First-principles data

| formula | system | functional | remark | lower end of the band's harmonic frequency range [1/cm] | harmonic frequency ω of the band's highest-frequency mode [1/cm] | harmonic IR band position for out-of-plane polarization [1/cm] | ω_harm (E ∥ surface) [1/cm] |
|---|---|---|---|---|---|---|---|
| amorphous SiO2 with 4.1 OH per nm² | band of the bend of OH bonded to Si (mixed with the Si-O stretch of OH bonded to Si; 2 modes per cell) at the reacting site before the step O-H* + O-HfI3* → (O)2HfI2* + HI (earlier: HfI4 binds at O-H and loses I as HI), 1.5 nm² cell | r2SCAN+rVV10 | such values missed their lab check in r2SCAN+rVV10; one small patch, and a learned potential made the glass | 903 | 927 | 924 | 909 |